First-principles data

Crystal & System & Method & Remark & Result \\
\hline
amorphous oxide of In and Zn in the atomic ratio 1:5 & Zn atom (bonded to 4 O; 3.83 Å from the defect) at an O vacancy (charge +2; the missing O was bonded to 2 In and 2 Zn; nearest metals Zn at 2.0 Å, In at 2.4 Å, Zn at 2.6 Å, In at 2.9 Å and Zn at 3.3 Å) & r2SCAN meta-GGA & such values missed their lab check; a learned potential made the glass & ⁶⁷Zn NQCC (C_Q) 20.5 MHz; asymmetry parameter of the nuclear quadrupole interaction 0.70 \\
amorphous oxide of In and Zn in the atomic ratio 1:2 & Zn atom (bonded to 4 O at 1.95 to 2.01 Å), pristine, quenched model 5 & r2SCAN meta-GGA & such values missed their lab check; a learned potential made the glass & ⁶⁷Zn NQCC (C_Q) 7.1 MHz; asymmetry parameter of the nuclear quadrupole interaction 0.47 \\
amorphous 2:1:3 indium-gallium-zinc oxide & Zn atom (with a share of the trapped electrons; neighbours O at 1.93, 2.00 and 2.01 Å; nearest metal In at 2.52 Å; 1.86 Å from the defect) at an O vacancy (charge 0; the missing O was bonded to 3 In and 1 Zn; nearest metals In at 1.7 Å, Zn at 1.9 Å, In at 2.5 Å, In at 2.6 Å and In at 3.2 Å) & LAK on r²SCAN geometries & such values missed their lab check; a learned potential made the glass; includes a lasting rearrangement of the glass & ⁶⁷Zn NQCC (C_Q) 15.6 MHz; asymmetry parameter of the nuclear quadrupole interaction 0.20 \\
amorphous oxide of Ga and Zn in the atomic ratio 1:5 & Zn atom (bonded to 4 O at 1.92 to 2.08 Å) (the lower in coupling of 2 such), pristine, quenched model 6 & r2SCAN meta-GGA & such values missed their lab check; a learned potential made the glass & ⁶⁷Zn NQCC (C_Q) 22.4 MHz; asymmetry parameter of the nuclear quadrupole interaction 0.60 \\
amorphous oxide of Ga and Zn in the atomic ratio 5:1 & Zn atom (bonded to 4 O; to 5 O without the defect; 3.66 Å from the defect) at an O vacancy (charge 0; the missing O was bonded to 3 Ga; nearest metals Ga at 1.6 Å, Ga at 1.6 Å, Ga at 2.9 Å, Zn at 3.7 Å and Ga at 3.7 Å) & r2SCAN meta-GGA & such values missed their lab check; a learned potential made the glass; the sign means little, as η is near 1 & ⁶⁷Zn NQCC (C_Q) -20.6 MHz; asymmetry parameter of the nuclear quadrupole interaction 0.97 \\
amorphous In-Zn oxide (In:Zn = 1:3) & Zn atom (bonded to 4 O; 3.61 Å from the defect) at an O vacancy holding one H (charge -1; as H on metal; the missing O was bonded to 1 In and 3 Zn; nearest metals Zn at 1.9 Å, Zn at 2.0 Å, Zn at 2.1 Å, In at 2.2 Å and Zn at 3.1 Å) & r2SCAN meta-GGA & such values missed their lab check; a learned potential made the glass; it may ionize in a larger cell; metals trap two of the electrons, and in HSE06 such forms are almost never as stable as charge +1 & ⁶⁷Zn NQCC (C_Q) -17.0 MHz; asymmetry parameter of the nuclear quadrupole interaction 0.47 \\
amorphous Ga-Zn oxide (Ga:Zn = 2:1) & Zn atom (bonded to 4 O; 2.79 Å from the defect) at interstitial H (charge -1; as a hydroxyl; nearest metals Ga at 2.4 Å, Ga at 2.4 Å, Ga at 2.7 Å, Zn at 2.8 Å and Ga at 3.1 Å) & LAK on r²SCAN geometries & such values missed their lab check; a learned potential made the glass; metals trap two of the electrons; includes a lasting rearrangement of the glass & ⁶⁷Zn NQCC (C_Q) 31.2 MHz \\
amorphous oxide of In and Zn in the atomic ratio 2:1 & Zn atom (bonded to 4 O at 1.87 to 2.19 Å), pristine, quenched model 3 & HSE06 on r²SCAN geometries & such values missed their lab check; a learned potential made the glass & ⁶⁷Zn NQCC (C_Q) 35.5 MHz \\